We ran LDA on r2SCAN+rVV10 geometries on brookite TiO<sub>2</sub>(111) (Pbca, free-standing slab, 4 cation layers) (reference cell for hkl: 9.2 × 5.4 × 5.1 Å, adsorbate loading per face: 4 HF per 74 Å²) (remark: not checked against measurements; these methods wrongly put other TiO2 phases below rutile) and found that its formation energy from bulk rutile (P42/mnm) and free HF molecules at 0 K is -156.3 meV per cation and its parent-crystal energy referenced to the bulk P42/mnm rutile phase is -31.7 meV per cation.